Task: estimate the CCSD(T)//ωB97X-D3(BJ) result for gaseous BH3 (name: borane).
Answer: vertical ionization energy 13.29 eV and adiabatic ionization energy 11.98 eV

Q: What does RPBE//rev-vdW-DF2 give for the reaction CH2CHCHCH2O* → CH2CHCHCHO* + H* on Ir(211)?
A: The E_TS − E_IS, with the adsorbed reactant as initial state is 0.85 eV.

Task: estimate the PBE0-D3(BJ)//ωB97X-D3(BJ) result for the gas-phase dissociation Si(allyl)Me3 → Si(allyl)Me2 + CH3 (remark: not checked against measurements).
Answer: ΔE_diss(0 K) 3.63 eV

Task: estimate the r²SCAN-D4//ωB97X-D3(BJ) result for the gas-phase dissociation ZnMe(SH) → Zn(SH) + CH3 (remark: not checked against measurements).
Answer: ΔE_diss(0 K) 2.93 eV

Task: estimate the ωB97X-D3(BJ) result for gaseous GaF3(CO) (name: carbonyltrifluorogallium).
Answer: Ga partial atomic charge (Hirshfeld) 0.67 e, per-atom F Hirshfeld charge -0.30 e and Hirshfeld (stockholder) charge of bound CO 0.24 e

Q: What does RPBE-D3//r²SCAN+rVV10 give for Hf(OMe)4 adsorbed on 4H-SiC(0001), with one OH on each top Si atom (intact molecule, surface coverage 1.02 nm^-2) (remark: not checked against measurements; an idealized termination; counts from the monomer, though the vapour can be largely dimers)?
A: The E_ads (negative for stable adsorption) is -1.30 eV.

Task: estimate the HSE06 on r²SCAN+rVV10 geometries result for the monoclinic P21/c phase of HfO₂ with 1.56% uncompensated vacancies on the O sublattice (coherent with the polar phase's (111) plane at 0% biaxial strain, in its own energetically preferred orientation, Hf₃₂O₆₃ simulation cell) (remark: not checked against measurements; the monoclinic phase is strongly distorted).
Answer: highest occupied level relative to that of the polar Pca2_1 film, aligned at the anions 0.05 eV and conduction-band offset relative to the polar Pca21 film (anion-aligned) 0.08 eV

Task: estimate the rev-vdW-DF2 result for the reaction Ru(CH2CHCHCH2)(PhEt)* → Ru(CH2CHCHCH)(PhEt)* + H* on Ru(0001) precovered with 10.1 H per nm² (1.59 nm² cell, PhEt: ethylbenzene) (remark: this method missed its lab check on clean surfaces' barriers; the barrier may be far too high, as the path may not begin at the reactant's lowest pose; the search may have missed a lower arrangement of the layer).
Answer: E_TS − E_IS, with the adsorbed reactant as initial state 1.00 eV, E_a,app (from the gas-phase reactant) -1.84 eV and transition-state destabilization relative to the clean surface, both energies referenced to the gas (positive = less stable) 1.07 eV